- CaNd₅In₃ (P6̄2m): DFT (r2SCAN) (remark: 4f moments left out) largest atomic moment 0.32 μB, magnetisation 0.08 T, size of the spin polarisation at Fermi level 31 %, lead of parallel spins over the best other order 5 meV per magnetic atom
- BaV₄O₈ (C2/m): hybrid DFT (HSE06) (remark: the magnetic order is undecided) largest atomic moment 1.49 μB, magnetisation 0.37 T
- Sr₄Cu₂O₇ (C2/m): r2SCAN+U (remark: the magnetic order is undecided) largest atomic moment 0.31 μB, magnetisation 0.03 T, size of the spin polarisation at Fermi level 11 %, lead of parallel spins over the best other order -1 meV per magnetic atom
- La₄Bi₂Te (I4/mmm): DFT (r2SCAN) (remark: the magnetic order is undecided) largest atomic moment 0.16 μB, magnetisation 0.01 T, size of the spin polarisation at Fermi level 8 %, lead of parallel spins over the best other order 1 meV per magnetic atom
- PrCr₂Si₂C (P4/mmm): r2SCAN+rVV10 (remark: 4f moments left out) largest atomic moment 1.47 μB, magnetisation 0.00 T, size of the spin polarisation at Fermi level 0.00 %, lead of parallel spins over the best other order -14 meV per magnetic atom
- Pu₂Ni₂Sn (P4/mbm): DFT (r2SCAN) largest atomic moment 4.63 μB, magnetisation 0.00 T, size of the spin polarisation at Fermi level 0.00 %, lead of parallel spins over the best other order -29 meV per magnetic atom
- columbite manganese(II) niobate: DFT (r2SCAN) largest atomic moment 4.11 μB, magnetisation 0.00 T, lead of parallel spins over the best other order -3 meV per magnetic atom
- GdTe2 (P4/nmm): DFT (r2SCAN) (remark: the magnetic order is undecided) largest atomic moment 7.05 μB, magnetisation 0.00 T, size of the spin polarisation at Fermi level 0.00 %, lead of parallel spins over the best other order -3 meV per magnetic atom
- Bi₂FeGaO₆ (R3): r2SCAN+U largest atomic moment 3.93 μB, magnetisation 0.00 T, lead of parallel spins over the best other order -17 meV per magnetic atom
- Ti₅Rh (P4/mmm): DFT (r2SCAN) largest atomic moment 0.96 μB, magnetisation 0.00 T, size of the spin polarisation at Fermi level 0.00 %, lead of parallel spins over the best other order -60 meV per magnetic atom
- Ti₅Sn₂ (C2/m): DFT (r2SCAN) largest atomic moment 0.88 μB, magnetisation 0.00 T, size of the spin polarisation at Fermi level 0.00 %, lead of parallel spins over the best other order -7 meV per magnetic atom
- Y₃Si₂ (P4/mbm): DFT (r2SCAN) largest atomic moment 0.12 μB, magnetisation 0.07 T, size of the spin polarisation at Fermi level 16 %, lead of parallel spins over the best other order 6 meV per magnetic atom
- FeNiPt₆ (P4/mmm): DFT (r2SCAN) largest atomic moment 3.53 μB, magnetisation 0.62 T, size of the spin polarisation at Fermi level 12 %, lead of parallel spins over the best other order 24 meV per magnetic atom
- Fe₃CrV₄O₁₆ (P2/m): r2SCAN+U largest atomic moment 4.00 μB, magnetisation 0.08 T, lead of parallel spins over the best other order -20 meV per magnetic atom
- ZrAuZn₄ (I4̄m2): DFT (r2SCAN) largest atomic moment 0.47 μB, magnetisation 0.11 T, size of the spin polarisation at Fermi level 13 %, lead of parallel spins over the best other order 19 meV per magnetic atom
- CeRu4P12 (Im-3): DFT (r2SCAN) (remark: the magnetic order is undecided) largest atomic moment 0.69 μB, magnetisation 0.00 T